{"formula": "ZrFeCo2", "sg": "C2/m", "case": "neutral Co-on-Fe antisite defect (site 1 of 2), 36-atom cell", "xc": "PBEsol", "remark": "doubtful: it relaxed to a cell whose proportions differ from the given one's by over 8%", "density of states within about 0.4 eV of the Fermi energy [states/eV per atom]": 1.231, "spin polarization P close to the Fermi level [%]": -21.15, "net μ_spin per cell [Bohr magnetons]": 23.31, "maximum local spin moment [Bohr magnetons]": 1.940}